Simulation summary

c-BN, O_N-Va_B complex, charge 0, spin 1, about C3v symmetry, nucleus: N with 4 B at 1.56 to 1.58 Å, 2.46 Å from the atom with the most spin, mean of 3 alike / r²SCAN on HSE06 geometries (remark: in a test radical the isotropic part was over 25% off the all-electron value) / isotropic hyperfine parameter A_iso of ¹⁴N 3.23 MHz / ¹⁴N anisotropic hyperfine constant b (A∥ = a + 2b) 1.14 MHz
argutite (GeO2), N_O-Si_Ge complex, charge 0, spin 1/2, about C2v symmetry, nucleus: N with 1 Si at 1.89 Å and 2 Ge at 1.93 Å, part of the defect and with the most spin / DD-PBE0 on HSE06 geometries / isotropic hyperfine parameter A_iso of ¹⁴N 33.7 MHz / ¹⁴N anisotropic hyperfine constant b (A∥ = a + 2b) 42.2 MHz / ¹⁴N NQCC 3.93 MHz / integrated spin magnetization in the atom's Voronoi volume 0.894 electrons
wurtzite GaN, Li_Ga-Sc_Ga complex, charge -1, spin 1/2, about C1 symmetry, nucleus: N with 4 Ga at 1.95 to 1.96 Å, 2.99 Å from the atom with the most spin / PBEsol on HSE06 geometries / isotropic hyperfine parameter A_iso of ¹⁴N 2.74 MHz / ¹⁴N anisotropic hyperfine constant b (A∥ = a + 2b) 2.75 MHz / ¹⁴N NQCC 0.16 MHz / integrated spin magnetization in the atom's Voronoi volume 0.052 electrons
InGaZnO4 (space group P2/m, no. 10), N_O-N_O complex, Ga and Zn ordered in rows, charge -1, spin 1/2, on the O site with 2 Ga and 2 Zn at a mean 2.03 Å and the O site with 2 Ga and 2 Zn at a mean 2.03 Å, about C1 symmetry, nucleus: N with 2 Ga at 1.91 to 1.94 Å and 1 Zn at 1.98 Å, part of the defect and with the most spin / HSE06 / isotropic hyperfine parameter A_iso of ¹⁴N 30.7 MHz / ¹⁴N anisotropic hyperfine constant b (A∥ = a + 2b) 38.9 MHz / ¹⁴N NQCC 4.56 MHz / quadrupole asymmetry parameter 0.24 / integrated spin magnetization in the atom's Voronoi volume 0.841 electrons / Ns↑ − Ns↓ in the atom's PAW sphere 0.022 electrons